First-principles data

Compound  System  Method  Remark  Result
7-layer stack of H-MoTe2 in AbA BcB CaC AbA BcB CaC AbA stacking  sites lettered from the bottom, anions in capitals  optB86b-vdW  not checked against measurements  valence band maximum with respect to the top-surface vacuum level -5.030 eV; E_CBM w.r.t. the vacuum above the top surface -4.368 eV
Si(111) whose top-layer Si atoms each carry one F  etch step (*Si)SiF3 + F(g) → *Si• + SiF4(g) (F• breaking the last Si-Si back bond; once the site has reacted with 2 F2), 1.15 nm² cell  RPBE//r²SCAN+rVV10  r2SCAN+rVV10 missed its lab check on barriers; an adsorbed atom starts beneath the surface; its electronic state is in doubt; no saddle was found; semilocal DFT tends to lower or remove radicals' barriers  overall activation energy with desorption included, taken as the largest climb from any state to a later one 0.00 eV
amorphous InGaZnO4  O atom (bonded to 4 In; 2.74 Å from the defect) at an O vacancy holding one H (charge -1; as H on metal; the missing O was bonded to 1 In, 1 Ga and 1 Zn; nearest metals In at 1.8 Å, Zn at 1.9 Å, Ga at 2.1 Å, In at 2.7 Å and In at 3.5 Å)  HSE06 on r²SCAN geometries  such values missed their lab check; a learned potential made the glass; it may ionize in a larger cell; metals trap two of the electrons, and in HSE06 such forms are almost never as stable as charge +1  oxygen-17 quadrupolar coupling C_Q 3.03 MHz
the product complex of the gas-phase ligand exchange RhCl3 + AlH3 → RhHCl2 + AlH2Cl  singlet  ωB97X-D3(BJ)  a ground state's spin is unsure  ΔS(298 K, 1 bar) relative to separated reactants -139.6 J/(mol K)
amorphous In-Ga-Zn-O (In:Ga:Zn = 2:1:1)  O atom (bonded to 4 In; 2.90 Å from the defect) at an O vacancy holding one H (charge +1; as H on metal; the missing O was bonded to 2 In and 2 Zn; nearest metals Zn at 2.0 Å, In at 2.2 Å, In at 2.2 Å, Zn at 2.5 Å and Zn at 3.5 Å)  r2SCAN  such values missed their lab check; a learned potential made the glass  oxygen-17 quadrupolar coupling C_Q 2.05 MHz; asymmetry parameter η of the electric field gradient tensor 0.66
clean (10-10)-oriented slab of wurtzite ZnO  reaction Zn(SCH3)* + CH3SH(g) → Zn(SCH3)2* + H* (on O) at a top Zn atom (originally bonded to 3 O), 1.34 nm² cell  r²SCAN+rVV10  not checked against measurements; a state may be metastable  reaction energy of the ligand's uptake -1.82 eV
an isolated pair of neutral F and Sn atoms  lowest electronic state found, head-on collision, by centre-of-mass energy  scalar-relativistic CCSD(T)  not checked against measurements  r_min at 1000 eV 0.4833 Å; r_min at 3000 eV 0.3151 Å
elementary step CCCH2O* + * → CCCHO* + H* on Cu(111)  -  rev-vdW-DF2  not checked against measurements  reaction energy at infinite separation of the adsorbed species 0.23 eV